## (110) monoclinic K<sub>2</sub>MgMnF<sub>6</sub> surface (C2/m), 9.3 Å thick
LDA results
remark: doubtful: it includes the strain energy of another functional's geometry
surface energy per unit area: 0.6 J/m2

## Bi2Sb2Se2STe3, sheet
PBE results
maximum zone-centre vibrational frequency of the computational cell: 228.3 cm⁻¹
ΔE<sub>mix</sub> vs. isostructural 2D Bi<sub>2</sub>Sb<sub>2</sub>Se<sub>3</sub>Te<sub>3</sub> and 2D Bi<sub>2</sub>Sb<sub>2</sub>S<sub>3</sub>Te<sub>3</sub>: -0.882 meV atom⁻¹

## monoclinic Rb<sub>3</sub>CuO<sub>2</sub> (P2<sub>1</sub>/c), point defect Cs<sub>Rb</sub> (site 2 of 3), sublattice concentration 1/12
PBEsol results
a: 6.685 angstrom
b-axis lattice constant: 9.631 angstrom
unit cell dimension c: 9.387 angstrom
mean dopant-site bond length (CN = 3): 3.004 angstrom
change in cell volume per atom: 1.005 %

## (11-20) rhombohedral In<sub>3</sub>Ga<sub>2</sub>As<sub>3</sub>Sb<sub>2</sub> surface (R3m), 6.5 Å thick
PBEsol results
calculated smallest direct gap: 0.457 eV

## alpha-WO<sub>3</sub> (P4/ncc), point defect N<sub>O</sub> (next to 1 W), with 4.17% nitrogen
r2SCANh results
calculated occupied-unoccupied gap: 0.000 eV
cell spin magnetic moment: 1 μB

## Al2In4SbAs4P (P1)
PBEsol results
remark: doubtful: the gap is so narrow that the bands may be inverted
CBM effective mass: 0.04 m0

## (110) tetragonal Ni<sub>3</sub>Cu<sub>2</sub>Al<sub>5</sub> surface (P4/mmm), 4.1 Å thick
PBE results
E<sub>vac</sub> − E<sub>F</sub>: 4.7 eV

## Al4As3Sb (Cm), neutral H interstitial, under +1.2% of biaxial strain in the (10-10) plane (on the ordered crystal's own axes), 32-atom cell, from the pure elements
r2SCAN+D4 results
remark: doubtful: it includes the strain energy of another functional's geometry
defect formation enthalpy ΔH<sub>f</sub>: 1.7 eV

## (10-10) hcp Zn surface (P6<sub>3</sub>/mmc), 13.7 Å thick
PBE results
density of states N(E) averaged over approximately E<sub>F</sub> ± 0.4 eV: 0.283 states/eV per atom

## monoclinic Al<sub>3</sub>GaSb<sub>2</sub>Bi<sub>2</sub> (C2)
PBE results
mean bond length at the Ga site for 4-fold coordination: 2.743 angstrom
mean bond length at the Al site for 4-fold coordination: 2.742 angstrom

## O3-type NaCrS2 (R-3m), neutral S vacancy, 28-atom cell
LDA results
cell spin magnetic moment: 21 μB
maximum atom-resolved spin moment: 2.911 μB

## monoclinic HfZr<sub>2</sub>TiSi<sub>4</sub> (Pm)
PBE results
heat of formation: -0.9 eV per atom

## (11-20) rhombohedral Pb<sub>2</sub>SeTe surface (R-3m), 6.7 Å thick
PBEsol results
E<sub>vac</sub> − E<sub>F</sub>: 4.5 eV

## BiSb<sub>3</sub>Se<sub>3</sub>Te<sub>3</sub>, point defect Se<sub>Sb</sub><sup>×</sup> (next to 3 Se) in a sheet, 20-atom supercell, referenced to the pure elements
PBEsol+D3(BJ) results
remark: doubtful: it includes the strain energy of another functional's geometry
defect formation enthalpy ΔH<sub>f</sub>: 1.4 eV

## Zr6C5N (P-31m)
LDA results
density of states N(E) averaged over approximately E<sub>F</sub> ± 0.4 eV: 0.262 states/eV per atom

## half-Heusler ZrCoBi, point defect Va<sub>Co</sub><sup>×</sup>, 48-atom supercell, referenced to the pure elements
PBE results
defect formation enthalpy ΔH<sub>f</sub>: 1.6 eV

## BiOBr (Pnma)
LDA results
m<sub>h</sub>* (harmonic average over directions): 1.150 m0

## cubic Si<sub>7</sub>Ge (P-43m), point defect Va<sub>Si</sub><sup>×</sup> (next to 1 Ge and 3 Si), 32 atoms/cell
MS2 results
maximum atom-resolved spin moment: 0.162 μB

## monoclinic TaNbAl<sub>6</sub> (C2/m)
PBEsol results
remark: without LO-TO splitting
highest phonon wavenumber at q = 0 (without LO–TO splitting): 370 cm⁻¹

## (100) orthorhombic PtNiGeSi surface (Pmn2<sub>1</sub>), 3.5 Å thick
PW91 results
density of states N(E) averaged over approximately E<sub>F</sub> ± 0.2 eV: 0.621 states/eV per atom

## In4PAs3 (Pmm2), neutral In interstitial, 32-atom cell, from the pure elements
PET-MAD-S 1.6 (machine-learned potential) results
defect formation enthalpy ΔH<sub>f</sub>: 2.2 eV

## NiZnGa4 (C2/m)
LDA results
density of states N(E) averaged over approximately E<sub>F</sub> ± 0.2 eV: 0.315 states/eV per atom

## tetragonal SnBi (I-4m2)
LDA results
density of states N(E) averaged over approximately E<sub>F</sub> ± 0.2 eV: 0.499 states/eV per atom
mean magnitude of the group velocity on the Fermi surface: 11.31 10⁵ m/s

## (100) orthorhombic SrI<sub>2</sub> surface (Pnma), 12.6 Å thick
PBE+D4 results
surface energy per unit area: 0.2 J/m2